DFT results

According to HSE06, vacancy-compensated La-doped Pca2₁ HfO2, La on 18.8% of cation sites and vacancies on 4.69% of O sites (stress-free, one quasi-random Hf26La6O61 cell, single domain, axis 1 the long one and 3 along the polarization as counted from fluorite) (remark: not checked against measurements; the polar phase is strongly distorted) has an e33 of -0.83 C m⁻², an e31 of -1.04 C m⁻², an e32 of -0.72 C m⁻², an e15 of -0.02 C m⁻² and an e24 of 0.33 C m⁻².
According to r²SCAN+rVV10, the reaction [C6H15O3Si]* + Hf(NMe2)4 → NMe2* + [C6H15O3Si]Hf(NMe2)3* (Hf(NMe2)4 = tetrakis(dimethylamido)hafnium) at a full inhibitor layer of trimethoxy(propyl)silane (bound by Si(nPr)(OMe)3 → SiC6H15O3* + ½ H2; 1.8 per nm²) on bare Pt(111) (1.67 nm² cell) (remark: not checked against measurements; an unconfirmed saddle) has a ΔE‡ relative to the separated reactants of 0.12 eV and an energy barrier with respect to the adsorbed state of 1.08 eV.
According to HSE06-D3//r²SCAN+rVV10, RuCpEt(CO)2 adsorbed on diamond(100)-(2×1), with one H on each dimer atom (coverage 0.99 per nm², intact) (remark: not checked against measurements) has a ΔE_ads (negative means binding) of -0.62 eV.
According to RPBE//r²SCAN+rVV10, the etch step (*O)2(*SiH)SiF + HF(g) → (*O)(*SiH)SiF2 + *OH (HF breaking the Si-O back bond; O inserted in two of its back bonds) on Si(100)(2×1) with two H atoms per dimer (one on each Si) (1.18 nm² cell) (remark: r2SCAN+rVV10 missed its lab check on barriers) has a reaction barrier measured from the adsorbed initial state of 0.96 eV, a saddle-point energy relative to the separated-reactant asymptote of 0.89 eV and a back-reaction barrier of 1.14 eV.
According to r²SCAN + a Boltzmann size-effect model, LiPt in P-6m2 ((10-11) top surface, current in that plane and perpendicular to [-12-10], single crystal with fully diffuse surfaces) (remark: not checked against measurements; its bulk resistivity comes from a calculation that missed its lab check) has a ρ_film (5 nm, 295 K) of 33.2 μΩ·cm, a ρ_film (10 nm, 295 K) of 22.5 μΩ·cm and a ρ_film (20 nm, 295 K) of 16.5 μΩ·cm.
According to harmonic transition-state theory on RPBE//rev-vdW-DF2, loss of one H atom from adsorbed CH2NH2 to the surface, forming CHNH2* and H*, on Si-terminated WSi2(112) in the tetragonal phase (remark: the barrier may be too low, as DFT didn't follow the whole path) has a log10 k_fwd (s⁻¹) at 200 °C of 1.8, a log10 k_fwd (s⁻¹) at 300 °C of 3.9 and a log10 k_fwd (s⁻¹) at 400 °C of 5.3.
According to GGA-PBEsol, tetragonal (P42/nmc) HfO2 with uncompensated vacancies on 3.12% of the O sites (clamped to the polar phase's (111) plane at 0% biaxial strain, in its own lowest orientation, Hf32O62 cell) (remark: not checked against measurements) has a mean electronic dielectric constant of 5.60.
According to rev-vdW-DF2, iridium (211) substrate carrying an adsorbed layer of atomic silicon (1.09 nm² cell) has a work function at a coverage of 0.9 per nm² of 5.48 eV, an adsorbate Bader charge, averaged over the adlayer, at 0.9 adsorbates/nm² of 0.80 e, a work function at a coverage of 3.7 per nm² of 5.35 eV, an adsorbate Bader charge, averaged over the adlayer, at 3.7 adsorbates/nm² of 0.77 e, a work function at a coverage of 5.5 per nm² of 5.21 eV and an adsorbate Bader charge, averaged over the adlayer, at 5.5 adsorbates/nm² of 0.77 e.
According to LAK on r²SCAN geometries, a Ga atom (bonded to 4 O; 3.40 Å from the defect) at an O vacancy holding one H (charge -1; as H on metal; the missing O was bonded to 1 In, 1 Ga and 2 Zn; nearest metals Ga at 1.9 Å, Zn at 2.0 Å, In at 2.2 Å, Zn at 2.7 Å and Ga at 3.5 Å) in low-density amorphous structure of InGaZnO4 at 5.53 grams per cubic centimetre (remark: such values missed their lab check; a learned potential made the glass; it may ionize in a larger cell; metals trap two of the electrons, and in HSE06 such forms are almost never as stable as charge +1) has a gallium-71 quadrupolar coupling C_Q of 11.6 MHz.
At the PW6B95-D3(BJ)//ωB97X-D3(BJ) level, the WCl4 + SiCl4 abstraction channel of the gas-phase WCl5 + SiCl3 reaction (remark: the same calculation in ωB97M-V missed its lab check on transition metals' reaction enthalpies; strong spin-orbit coupling is left out) shows an enthalpy of reaction at 298 K of -189.3 kJ/mol.
According to RPBE ΔSCF on r²SCAN+rVV10 geometries, an I atom (bonded to Hf, and to 3 Mo of the surface; one of 3 alike) of intact adsorbed HfI4 on bare Mo(110) (coverage 0.89 per nm²) (remark: not checked against measurements; partly dissociated, with a bond stretched by over 18%) has an I 3d5/2 binding energy shift relative to I bonded to Hf in gas-phase HfI4 (work function of the adsorbate-free surface added) of -1.22 eV.
According to transition-state theory on rev-vdW-DF2//r²SCAN+rVV10, (2,4-dimethylpentadienyl)(ethylcyclopentadienyl)ruthenium adsorbed on a full inhibitor layer of bis(dimethylamino)dimethylsilane (bound by SiMe2(NMe2)2 → SiC4H12N* + C2H6N*; 1.1 per nm²), less one molecule per cell, on TiN (100), bare (1.78 nm² cell, gas at 10 Pa) (remark: not checked against measurements; its electronic state is in doubt; with estimated vibrations) has a log10 of the equilibrium fractional coverage by the intact molecule at 250 °C, ignoring reactions of -6.3.